Simulation summary

[r2SCAN meta-GGA] additional iridium atom in the amorphous SiO2 matrix, charge +1, mean over cells' lowest sites (remark: this method missed its lab check; a learned potential made the glass): d_min(Ir–X), X = any neighbouring atom = 2.05 angstrom